{"compound": "clean (10-10) surface of AlN following HCl adsorption to a coverage of 1.1 molecules/nm²", "system": "0.93 nm² cell", "method": "r2SCAN+rVV10", "remark": "from a provisional projection", "mean H-N ICOHP for added hydrogen bonded to 1 N [eV]": -8.53, "mean ICOBI per H–N bond, added H with 1 N neighbors": 0.86}
{"compound": "a rearranged form of amorphous Si3N4 with NH2 and NH, after adsorbing 3.4 HF per nm²", "system": "1.16 nm² cell", "method": "r2SCAN+rVV10", "remark": "a rebuilt layer, which a real surface needn't reach; from a provisional projection; one patch of a glass that a learned potential made", "mean H-N ICOHP for added hydrogen bonded to 1 N [eV]": -8.99, "mean ICOBI per H–N bond, added H with 1 N neighbors": 0.85}